DFT results

Ba3In4O9 (R3) | r²SCAN (remark: doubtful) | harmonic average of the effective mass of holes over crystal directions: 1.655 m_0
triclinic MgGa2TeSe3 (P1) | rev-vdW-DF2 | harmonic average of the effective mass of holes over crystal directions: 0.342 m_0
RbNaTeI6 (P312) | GGA-PBEsol (remark: doubtful: two programs disagree under PBEsol) | harmonic average of the effective mass of holes over crystal directions: 4.374 m_0 | ν_VRH: 0.368 | longitudinal acoustic velocity (polycrystalline average): 1.565 km s⁻¹ | transverse elastic wave velocity in the polycrystal: 0.716 km s⁻¹ | Debye temperature from elastic constants: 66.65 K
monoclinic Ba4SnSiSe8 (Pm) | optB86b-vdW (remark: doubtful) | harmonic average of the effective mass of holes over crystal directions: 0.433 m_0
Ca2SrI6 (P-62m) | r2SCAN+SOC | harmonic average of the effective mass of holes over crystal directions: 0.754 m_0
SrB2Se4 (Cccm) | TASK (remark: doubtful) | harmonic average of the effective mass of holes over crystal directions: 0.634 m_0
B5N2P2As (R3m) | r²SCAN | harmonic average of the effective mass of holes over crystal directions: 0.312 m_0
tetragonal Al5P4Sb (I-4) | DFT-LDA | harmonic average of the effective mass of holes over crystal directions: 0.316 m_0
Cu2ZnSiS3Te (Cm) | TASK (remark: doubtful) | harmonic average of the effective mass of holes over crystal directions: 0.832 m_0
orthorhombic KNaAu2S2 (Amm2) | GGA-PBEsol | harmonic average of the effective mass of holes over crystal directions: 0.817 m_0 | G_H: 6.56 GPa | isotropic Young's modulus in the Voigt–Reuss–Hill (VRH) scheme: 17.15 GPa | ν_VRH: 0.307 | longitudinal acoustic velocity (polycrystalline average): 2.023 km s⁻¹
orthorhombic LaGeNO2 (Imma) | GGA-PBEsol (remark: doubtful) | harmonic average of the effective mass of holes over crystal directions: 0.841 m_0
triclinic SrAu2SiSSe3 (P1) | GGA-PBEsol | harmonic average of the effective mass of holes over crystal directions: 0.427 m_0
CaCu2SiO4 (I-42m) | r²SCAN (remark: doubtful) | harmonic average of the effective mass of holes over crystal directions: 2.974 m_0
tetragonal KInH2F4 (I422) | vdW-DF2 | harmonic average of the effective mass of holes over crystal directions: 0.962 m_0 | G_H: 11.09 GPa | isotropic Young's modulus in the Voigt–Reuss–Hill (VRH) scheme: 29.75 GPa | single-crystal elastic constant C11: 46.43 GPa | single-crystal elastic constant C12: 26.87 GPa
rhombohedral Sc3In3BN7 (R3m) | DFT-LDA | harmonic average of the effective mass of holes over crystal directions: 0.473 m_0
Ga5N2P2As (Imm2) | r²SCAN (remark: doubtful) | harmonic average of the effective mass of holes over crystal directions: 0.235 m_0
cubic LiTaIrGa (F-43m) | r²SCAN | harmonic average of the effective mass of holes over crystal directions: 0.317 m_0
monoclinic Li2LaBiS4 (P2/m) | r²SCAN | harmonic average of the effective mass of holes over crystal directions: 0.424 m_0 | frequency of the highest optical mode at Γ in the computed cell: 274.5 cm⁻¹
rhombohedral Sc2ZnSiO6 (R3) | HLE16 | harmonic average of the effective mass of holes over crystal directions: 2.041 m_0
tetragonal Be2Mg2SeTe3 (P-4m2) | DFT-LDA (remark: doubtful) | harmonic average of the effective mass of holes over crystal directions: 0.385 m_0
rhombohedral CuTaO3 (R-3) | r²SCAN (remark: doubtful) | harmonic average of the effective mass of holes over crystal directions: 4.583 m_0
orthorhombic Li6TePo2 (Immm) | optB86b-vdW | harmonic average of the effective mass of holes over crystal directions: 0.402 m_0
orthorhombic SrZnO2 (Cmcm) | r²SCAN (remark: doubtful) | harmonic average of the effective mass of holes over crystal directions: 1.228 m_0
monoclinic NaHgI3 (C2/m) | r2SCAN+SOC | harmonic average of the effective mass of holes over crystal directions: 0.592 m_0